Calculated properties

Task: estimate the r²SCAN+rVV10 result for BiMnO3 (C2/c).
Answer: cell volume per atom 12.0 Å³ per atom

Task: estimate the DFT-LDA result for Pr2Te4O11 (C2/c).
Answer: unit-cell edge length a 12.483 Å, length of lattice vector b 5.169 Å, c 16.075 Å and β 106.61 °